First-principles data

SevenNet-l3i5 (machine-learned potential) run on BaYZn2Ge2 (barium yttrium zinc germanide) (P63/mmc, #194), Ba_Y^{×}, 36-atom cell, from the pure elements finished: defect formation enthalpy ΔHf = 1.15 eV
DFT-LDA run on Cs2NaAlF6 (cesium sodium aluminum fluoride) (Fm-3m, #225), Va_F^{×}, 40-atom cell, from the pure elements (remark: doubtful: it includes the strain energy of another functional's geometry) finished: defect formation enthalpy ΔHf = 7.13 eV
DFT (PBEsol) run on Sr2Pt2Sn intermetallic (C2/c, #15) finished: Debye temperature from elastic wave velocities = 213.1 K
HSE12s run on Y2TaPt4Ge3 (C222), Bi substituting for Ge (5-fold site), 1 in 9 finished: electronic density of states near the Fermi level (within about 0.4 eV) = 0.404 states/eV per atom